At the r2SCAN level, MoNiP2 [P63/mmc, no. 194] shows a bulk modulus of 200 GPa. According to r2SCAN, delta′-dititanium nitride has a bulk modulus of 193 GPa. According to r2SCAN, RaZnO2 [P3121, no. 152] has a bulk modulus of 88 GPa. At the r2SCAN level, YZr4N4 [C2/m, no. 12] shows a bulk modulus of 199 GPa. At the r2SCAN level, Y4TaN5 [I4] shows a bulk modulus of 168 GPa. According to r2SCAN+U, CaNi4O8 [R-3m, no. 166] has a bulk modulus of 107 GPa. According to r2SCAN, indium germanate [Fd-3m, no. 227] has a bulk modulus of 229 GPa. At the r2SCAN level, Mn5Ni8Sn3 [R-3m] shows a bulk modulus of 149 GPa. According to r2SCAN, Co3Ni [Pm-3m] has a bulk modulus of 214 GPa. At the r2SCAN level, ScHf [P-6m2, no. 187] shows a bulk modulus of 82 GPa. According to r2SCAN, ZnGaAlO4 [Imma] has a bulk modulus of 204 GPa. At the r2SCAN+rVV10 level, Ti5CuBi3 [P63/mcm] shows a bulk modulus of 117 GPa. According to r2SCAN, AuZnAl [Fddd, no. 70] has a bulk modulus of 105 GPa. At the r2SCAN level, Ga2GeTe [I-42d, no. 122] shows a bulk modulus of 53 GPa. At the r2SCAN+rVV10 level, Ca3AlAs3 [Pnma] shows a bulk modulus of 52 GPa. According to r2SCAN, hexagonal InGaO3 [P63/mmc, no. 194] has a bulk modulus of 198 GPa.